SSeSn$_2$(11$\bar{2}$0) surface (R$\bar{3}$m), thickness t = 6.2 Å / DFT-PBEsol / surface energy σ: 0.55 J/m^2
Li4TaBiNb2O12 (R3) / DFT-PBE / electron effective mass m*: 2.31 mₑ
Ge$_2$Se$_3$Sn$_4$Te$_3$ (Pm), neutral selenium monovacancy (VSe) (site 1 of 3), simulation box of 24 atoms / DFT-r2SCAN / average outward displacement of the defect's nearest neighbors: -0.236 Å / largest host-atom relaxation distance: 1.562 Å
tantalum hemicarbide, (10$\bar{1}$0) thin film, with a thickness of about 8 Å / DFT (LDA) / electron work function: 3.33 eV
cubic zinc sulfide, phosphorus substitutional on sulfur (PS), 1 out of 16 / PBE+D3 (remark: doubtful: it includes the strain energy of another functional's geometry) / ΔE$_{sub}$: 2.45 eV
magnesium silicon nitride(11$\bar{2}$0) surface (P3m1), thickness t = 10.8 Å / DFT (LDA) / conduction band minimum below the vacuum level: 3.18 eV
ε-FeSi-type nickel monosilicide, neutral silicon monovacancy (VSi), simulation box of 32 atoms / DFT-r2SCAN / electronic density of states near the Fermi level (within about 0.4 eV): 0.297 states/eV per atom
MoSeTe (P-6m2), Sb substituting for Te, 1 in 8 / r²SCANh (remark: doubtful: the k-mesh, or the interpolation on it, may be too coarse) / net μ$_{spin}$ per cell: 0.000 μ_B / largest on-site spin moment: 0.000 μ_B
CoCu (P2/m) / MEAM (force field) / VRH shear modulus G: 67.43 GPa / isotropic Young's modulus in the Voigt–Reuss–Hill (VRH) scheme: 179.8 GPa
CSi$_3$ (P$\bar{4}$m2), antimony substitutional on silicon (SbSi) (next to 4 Si), Sb doping level: 3.33% / DFT-PBE / electronic density of states near the Fermi level (within about 0.4 eV): 0.116 states/eV per atom
Al$_3$CoCuRu(0 1 0) surface (Amm2), thickness t = 4.1 Å / DFT-PBEsol / electronic density of states near the Fermi level (within about 0.2 eV): 0.832 states/eV per atom / electron spin polarization in an energy window around E$_F$: -7.36 %
Ga8Se5S3 (P3m1), Si substituting for Ga (site 5 of 8), 12.5% Si / PBE+D3(BJ) (remark: doubtful) / net μ$_{spin}$ per cell: 0.348 μ_B / largest on-site spin moment: 0.061 μ_B